formula  space group  case  functional  theoretical band gap in the cell [eV]
Sr5Bi2Te2S6  P-3m1  light: sun, lifetime: 1, gap: G0W0, bands: semilocal  G0W0 from r2SCAN, with r2SCAN's spin-orbit correction  0.92
magnesium tetraboride  Pnma  -  HSE06, without spin-orbit coupling  0.67